formula	space group	case	theory	remark	result
α-aluminum oxide	No. 167	mercury-for-aluminum substitution, charge +2, spin 1/2, about C1 symmetry, nucleus: Al with 6 O at 1.84 to 1.99 Å, 1.87 Å from the atom with the most spin	DD-PBE0 on HSE06 geometries	-	quadrupole coupling constant C$_Q$(²⁷Al) -1.75 MHz; spin density integrated over the atom's Voronoi cell -0.002 electrons
reaction Si2H6* → 2 SiH3* on Ru/Si-terminated CsCl-type RuSi(110) precovered with 2.1 tmm per nm²	-	0.97 nm² cell, tmm: trimethylenemethane	optB88-vdW//rev-vdW-DF2	the same calculation in rev-vdW-DF2 missed its lab check on clean surfaces' barriers	reverse barrier height, E$_b$,rev, from products at infinite separation on the surface 1.17 eV; transition-state energy relative to the gas-phase reactant -1.66 eV; ΔE$_a$,app (covered − clean), with gas-phase reference states 0.04 eV
ZrO$_2$:Ce (Pca2₁, Ce on 12.5% of cation sites)	-	(111)-oriented film at -2% epitaxial strain, biaxial, one Zr$_{28}$Ce$_4$O$_{64}$ special quasirandom structure, uniform switching through the t-phase	PBEsol	the same calculation in r2SCAN+rVV10 missed its lab check; real films switch at far lower fields	forward-switching intrinsic E$_c$, from the steepest gradient of the energy–polarization path 7.5 MV/cm; E$_c$,int from the path's maximum slope, backward direction 5.5 MV/cm
trimethylsilylated amorphous SiO$_2$ (2.1 OSiMe3 and 2.1 OH per nm²)	-	one impact of a neutral 50 eV Ar atom, normal incidence, aimed 0.1 Å from the highest Si atom, on a line passing 1.55 Å from H 1.8 Å above the top and 1.67 Å from H 1.9 Å above the top, slab at 0 K, depth measured below the host's highest atom, negative above it	r2SCAN molecular dynamics	one trajectory, not a mean; a learned potential made the glass	projectile depth after 24.6 fs -1.12 Å; projectile depth after 51.1 fs -1.36 Å; projectile depth after 74.4 fs -1.85 Å
amorphous Ga-Zn oxide (Ga:Zn = 5:1)	-	O atom (bonded to 3 Ga; 3.92 Å from the defect) at an O vacancy (charge +2; the missing O was bonded to 3 Ga; nearest metals Ga at 2.3 Å, Ga at 2.3 Å, Ga at 2.9 Å, Ga at 3.0 Å and Zn at 3.3 Å)	r2SCAN	not checked against measurements; a learned potential made the glass; includes a lasting rearrangement of the glass; without the cell's charged background, about 0.2 eV higher per unit of positive charge; with the core hole its sign may differ	initial-state O 1s core-level binding energy shift relative to the O average in the defect-free film -0.10 eV; ΔE$_B$(O 1s, initial state) with respect to the same site in the defect-free cell 0.07 eV
clean AlN(10$\bar{1}$0)	-	C atom (bonded to 2 H, C and Ga, and to Al of the surface) of intact adsorbed GaEt3, surface coverage 1.08 nm⁻²	HSE06 ΔSCF on r2SCAN+rVV10 geometries	not checked against measurements; at best metastable, as a reacted form is lower	C 1s core-level shift vs. C bonded to 2 H, C and Ga in gas-phase GaEt3 -0.46 eV
titanium monosilicide (TiSi)	No. 62	unsupported nanowire of diameter 1.02 nm with its axis along [100], made, 36 atoms per unit cell, composition Ti$_{18}$Si$_{18}$	r2SCAN	magnetic here, unlike the bulk, perhaps spuriously; functionals differ widely on its moments	maximum atomic magnetic moment 0.55 Bohr magnetons; lowest signed atom-resolved magnetic moment (positive along the largest moment) -0.21 Bohr magnetons; net magnetic moment per 36-atom cell (sum of atomic moments) 1.75 Bohr magnetons
Ir(Me-amd)(CO)$_2$(g) + HCl(g) → IrCl(CO)$_2$(g) + HMe-amd(g)	-	HMe-amd: N,N'-dimethylacetamidine, Me-amd: N,N'-dimethylacetamidinate	ωB97X-D3(BJ)	-	interatomic distance R(Ir-Cl) of the newly created bond in the first product 2.23 Å; Mayer bond index for the Ir-Cl bond formed in the first product 0.98; Hirshfeld charge q(Ir) in the first product 0.11 e; H-N distance (new bond, second product) 1.00 Å; Mayer bond order of the second product's new hydrogen–nitrogen bond 0.97
formation of HCO* and OH* from HCOOH* on ruthenium (0001) precovered with CH$_2$CHCH$_2$ at an areal density of 2.9 × 10¹⁴ cm⁻²	-	surface cell area 1.02 nm²	harmonic transition-state theory on rev-vdW-DF2	this method missed its lab check on clean surfaces' barriers; any barrier to entering the layer is left out	common logarithm of the reaction probability per surface collision from the gas phase at 300 °C, layer blocking not included -0.1
the aqueous cleavage of the Si-Ge bond of SiH3-GeH3 (a cluster model of SiGe) by HF with H3O⁺	-	3 further explicit waters, etchant at 1 mol/L, its parts already together, an alternative to the lowest path found, associative path	DLPNO-CCSD(T)/CBS//B3LYP-D4 plus ωB97M-V/SMD solvation	this method missed its lab check; ωB97M-V's barriers for Ge and SiGe are far above those from measured etch rates	Gibbs free energy barrier at 25 °C (largest rise from the reactants or any preceding minimum) 130.4 kJ/mol
indium zinc oxide (amorphous, 2 In per 1 Zn)	-	O atom (bonded to 2 In and 2 Zn; 3.44 Å from the defect) at an O vacancy (charge +2; the missing O was bonded to 3 In; nearest metals In at 2.0 Å, In at 2.5 Å, In at 3.4 Å, In at 3.5 Å and In at 3.7 Å)	HSE06 on r2SCAN geometries	such values missed their lab check; a learned potential made the glass	¹⁷O quadrupole coupling constant (C_Q) 4.05 MHz
diffusion of the pair of substitutional Cl and a vacancy on Ru sites along the Σ5 (310)[001] symmetric tilt grain boundary in CsCl-type RuAl	-	-	PBEsol	not checked against measurements	[001] migration barrier 1.41 eV
isolated slab with 6 metal-atom layers built from bulk P21/c HfO$_2$ in the ($\bar{1}$11) orientation	-	2 H$_2$O adsorbed per face, 2 La for Hf and 1 O vacancy per 44 Å² cell, dopants in the outermost cation layer	r2SCAN+rVV10	this method missed its lab check; includes a lasting rearrangement of the host	dopant segregation energy (mid-film reference, negative when segregation is favored) -1.213 eV per La
In in place of one Al atom 2.9 Å below the Al-terminated NiAl(100) surface	-	-	r2SCAN+rVV10 on rescaled rev-vdW-DF2 geometries	the same calculation in rev-vdW-DF2 missed its lab check on pure metals	solute segregation energy (zero at the corresponding site 5.7 Å deep, negative where this site is more stable) -0.20 eV
periclase (magnesia)	-	nitrogen-for-oxygen substitution next to a nitrogen-for-oxygen substitution, charge -1, spin 1/2, about D2h symmetry, nucleus: Mg with 1 N at 2.09 Å and 5 O at 2.12 to 2.14 Å, 2.09 Å from the atom with the most spin, mean of 4 alike	HSE06	the isotropic part lacks core polarization	²⁵Mg HFC principal component A$_{ii}$ (smallest in magnitude) 1.95 MHz; magnesium-25 hyperfine interaction along the principal axis of second-strongest coupling 2.20 MHz; largest-magnitude principal value of the ²⁵Mg hyperfine tensor 2.38 MHz
4H-SiC	P63mc	Ag on Si's site, 4H polytype, charge -2, spin 1/2, on the hexagonal site of Si, about C1 symmetry, nucleus: C with 4 Si at 1.87 to 1.90 Å, 2.91 Å from the atom with the most spin	DD-PBE0 on HSE06 geometries	-	A$_{iso}$(¹³C) 12.0 MHz; b(¹³C) (where A∥ = a + 2b) 5.70 MHz; spin density integrated over the atom's Voronoi cell 0.048 electrons
ferroelectric Pca21-phase ZrO$_2$ with uncompensated V_O (1.56% of O sites)	-	(111)-oriented film under 0% in-plane biaxial strain, Zr$_{32}$O$_{63}$ cell, homogeneous switching through the tetragonal structure	PBEsol	the same calculation in r2SCAN+rVV10 missed its lab check; real films switch at far lower fields	forward-switching intrinsic E$_c$, from the steepest gradient of the energy–polarization path 10.8 MV/cm; E$_c$,int from the path's maximum slope, backward direction 10.7 MV/cm
InAl$_3$As$_4$	No. 215	germanium-for-indium substitution, alloy with an ordered atomic arrangement	HSE06	not converged with the cell's size; a lower state may be missing; a charge may not be stable; this method missed its lab check	trap level E$_t$ − E$_v$ (+1/0) 1.83 eV; trap depth E$_c$ − E$_t$ (+1/0) 0.32 eV; trap level E$_t$ − E$_v$ (0/−1) 2.06 eV; trap depth E$_c$ − E$_t$ (0/−1) 0.09 eV
gallium zinc oxide (amorphous, 1 Ga per 1 Zn)	-	O atom (bonded to 2 Ga and 1 Zn; 3.23 Å from the defect) (the lower in coupling of 2 such) at an O vacancy with one H 2.4 Å away (charge -1; as H on metal; the missing O was bonded to 1 Ga and 2 Zn; the metals nearest to the vacant site are Ga at 1.4 Å, Zn at 1.6 Å, Zn at 1.7 Å, Ga at 3.3 Å and Ga at 3.4 Å)	LAK on r2SCAN geometries	such values missed their lab check; a learned potential made the glass; metals trap two of the electrons	¹⁷O quadrupole coupling constant (C_Q) 4.56 MHz
extra H atom on Al$_3$Sc(111) (Al/Sc termination) at a pre-existing H coverage of 10.3 nm⁻²	-	surface cell area 2.03 nm²	rev-vdW-DF2	-	net atoms-in-molecules (AIM) charge of the adsorbate -0.74 e; work function change upon adsorption, ΔΦ 0.03 eV; highest harmonic vibrational frequency of the adsorbate 1311 cm⁻¹
wurtzite zinc(II) oxide	No. 186	missing oxygen atom next to a sodium-for-zinc substitution, spin state with total moment 0 μB for defect charge +1 and 1 μB for defect charge 0	DD-r2SCAN	one charge is never the lowest (negative U); such values missed their lab check	relaxation energy in charge state +1, from the equilibrium geometry of charge state 0 1.30 eV; Huang–Rhys factor on the q = +1 potential energy surface, starting from the q = 0 structure 78; ħΩ (charge +1, +1/0 configuration coordinate) 14 meV; ħΩ (charge 0, +1/0 configuration coordinate) 15 meV; emission bandwidth at 0 K for hole capture by a center of charge 0 0.42 eV
diamond cubic silicon	-	selenium on a lattice site next to antimony on a lattice site, charge 0, spin 1/2, about C3v symmetry, nucleus: Si with 4 Si at 2.36 Å, 5.8 Å from the atom with the most spin, mean of 6 alike	HSE06	probably depends on the cell's size; the isotropic part lacks core polarization	weakest principal silicon-29 hyperfine coupling -20.3 MHz; ²⁹Si hyperfine parameter A$_2$ (principal values ordered by magnitude) -20.5 MHz; largest-magnitude principal value of the ²⁹Si hyperfine tensor -21.7 MHz
amorphous 1:4:1 indium-gallium-zinc oxide	-	10 non-hydroxyl O atoms (those within 4 Å of the defect) at interstitial H (charge -1; as a hydroxyl; nearest metals Zn at 2.7 Å, In at 2.7 Å, In at 3.1 Å, Zn at 3.2 Å and Ga at 3.3 Å)	r2SCAN	not checked against measurements; a learned potential made the glass; metals trap two of the electrons, and in HSE06 such forms are almost never as stable as charge +1; without the cell's charged background, about 0.2 eV higher per unit of positive charge	mean initial-state chemical shift in O 1s binding energy with respect to the same sites in the defect-free host 0.06 eV
gaseous NbF5(OMe2)⁻	-	doublet, anion of: (dimethyl ether)pentafluoroniobium	ωB97X-D3(BJ)	-	shortest distance from the central niobium atom to a ligand fluorine atom 1.910 Å; center-to-ligand d$_{max}$(Nb–F) 2.002 Å; distance between Nb and O 2.343 Å; smallest F–Nb–F valence angle 89 deg; largest F–Nb–F bond angle 175 deg; smallest F–Nb–O bond angle 77 deg
HfF4(-111)	-	reaction Hf(CH3)* + F* + CH4(g) → Hf(CH3)2* + HF(g) at a top Hf atom (originally bonded to 6 F), 1.78 nm² cell	r2SCAN+rVV10	not checked against measurements	reaction energy of the ligand's uptake 2.49 eV
rhombohedral LaAlO3	R-3c	interstitial Ag, in the lowest form on its migration path	HSE06	rough, as the host's stress is far from linear; depends on the cell's size; not checked against measurements	defect relaxation volume in charge state +2 at E$_F$ = E$_{VBM}$ 23.8 Å^3; relaxation volume (charge state +2, electron reservoir at the CBM) 20.9 Å^3
molybdenum (Mo)	No. 229	pair of substitutional tantalum (replacing molybdenum) and interstitial oxygen atoms, 108-atom host supercell	r2SCAN	not checked against measurements; only an order of magnitude, with no vibrational entropy	log10 of the equilibrium association constant K = [XY]/([X][Y]) in dilute solution at 100 °C (pair and free-solute concentrations per host atom) 4.5; log10 of the equilibrium association constant K = [XY]/([X][Y]) in dilute solution at 400 °C (pair and free-solute concentrations per host atom) 2.8
Ni(CH$_2$CHCH$_2$)$_2$(ads) → Ni(CH$_2$CHCH$_2$)(ads) + CH$_2$CHCH$_2$(ads) on the Si-terminated (111) surface of NiSi$_2$ at a CH$_2$CHCH$_2$ precoverage of 5.2 nm⁻²	-	surface cell area 1.15 nm²	harmonic transition-state theory on r2SCAN+rVV10//rev-vdW-DF2	the same calculation in rev-vdW-DF2 missed its lab check on clean surfaces' barriers; the layer has a lower arrangement that the search missed; the layer rearranges into a higher form than its reference, and a lower one may exist; the search may have missed a lower arrangement of the layer; any barrier to entering the layer is left out; may be too fast, as any rise to the separated fragments isn't counted	common logarithm of the reaction probability per surface collision from the gas phase at 300 °C, layer blocking not included -6.9
an O vacancy holding one H in amorphous In-Si oxide (In:Si = 14:1)	-	charge -1, with H bonded to In at 1.77 Å, In at 1.98 Å, and 2.53 Å from the nearest O	r2SCAN	a learned potential made the glass; this method's wavenumbers just missed their lab check	highest hydrogen mode frequency, harmonic 1675 cm⁻¹; H Bader charge -0.41 e
elementary step *SiH$_3$F → *SiH$_2$F + *H on the Ni/Si-terminated (010) facet of NiSi in the cell setting with b < a < c	-	-	optB88-vdW//rev-vdW-DF2	the same calculation in rev-vdW-DF2 missed its lab check; the barrier may be too low, as DFT didn't follow the whole path	activation energy from the adsorbed reactant 0.14 eV; transition-state energy relative to the gas-phase reactant -0.64 eV
near-interface V_O, monoclinic HfO$_2$(001) on amorphous SiO$_2$	-	2.2 Å into the amorphous SiO2 from interface 1, total charge 0, reaction: among the atoms of Si-Si + HCl, a step that breaks Si-Si and Cl-H and forms Hf-Cl, Hf-O, Si-Cl, Si-O and Si-H	RPBE	one path at one site in one model; not checked against measurements	relative energy of the initial state (zero: separated neutral site and HCl gas molecule) 0.38 eV; ΔE$_{FS}$ vs. neutral site + HCl(g) -0.79 eV
NbSi2	P6222	Co migration by the vacancy mechanism, on Si's site, paired with a vacancy of Si	optB86b-vdW on r2SCAN geometries	-	m_Co, lowest-energy state 0.57 Bohr magnetons